DFT results

formula	symmetry	system	method	remark	result
TiSn2O6	P-31m, #162	with the lattice vectors of ZrSn2O6	DSH	-	calculated smallest direct gap 4.551 eV
Ga2InB3N6	P-62m, #189	-	HSE06+D3	doubtful	hole mass (harmonic mean over directions) 0.480 m_e
MgHf2C	R3m, #160	-	PBEsol	-	bulk modulus 102 GPa
Cd4SnS2Se3	R-3m, #166	-	PET-OMat-S (machine-learned potential)	-	formation energy -0.47 eV/atom
NbAg4	I4/m, #87	-	r²SCAN	-	density of states within about 0.2 eV of the Fermi level 0.908 states/eV per atom; shear modulus (Hill average) 33.08 GPa; Young's modulus (Hill average) 91.40 GPa; elastic constant C11 161.6 GPa; elastic constant C12 104.3 GPa; elastic constant C13 116.8 GPa
Ca2RuCuO6	R3, #146	with the lattice vectors of Ca2RuAgO6	PBEsol	-	largest spin moment on one atom 0.911 μB
MgAg2GeTe4	P1	-	PBEsol	-	volume 31.1 Å³/atom
PtCuAl	Imma, #74	with the lattice vectors of RuCuAl	PBEsol	-	mean distance to the nearest neighbour 2.469 Å; mean distance from the Pt site to its 16 nearest neighbours 2.823 Å
Fe2Pd7	P-31m, #162	with the lattice vectors of Fe2Ni7	PBEsol+DMFT	-	largest lasting moment of a d shell in the paramagnet 2.256 μB; largest instantaneous moment of a d shell 2.584 μB
Cs2CuAuCl2Br4	I4/mmm	-3% uniaxial strain along [100], other dimensions held	PBE0	-	calculated smallest direct gap 1.792 eV
rubidium hexafluororuthenate(V) (RbRuF6)	R-3m, #166	-	r²SCAN	-	formation energy -2.39 eV/atom
MgZn2O3	P3m1, #156	-	r²SCAN	-	lattice constant a 3.250 Å; lattice constant c 15.49 Å; density 4.758 g/cm³; mean distance to the nearest neighbour 1.970 Å; shortest distance from Mg to its first shell of neighbours 1.959 Å; longest distance from Mg to its first shell of neighbours 1.981 Å
WPt4Cu3	I4/mmm, #139	-	PET-OMat-S (machine-learned potential)	without LO-TO splitting	highest zone-center phonon frequency 204 cm-1
Cu2AlInO4	R-3m, #166	with the lattice vectors of Cu2InGaO4	r²SCAN	-	shear modulus (Hill average) 49.25 GPa; Young's modulus (Hill average) 131.6 GPa; elastic constant C11 177.5 GPa; elastic constant C12 79.77 GPa; elastic constant C13 91.16 GPa
Ca3Ni2O5	Cmmm, #65	-	PBEsol	-	net magnetic moment 0.06 μB/atom
BaRh2Sn	Pmmn, #59	-	r2SCAN+D3(BJ)+SOC	-	volume 24.0 Å³/atom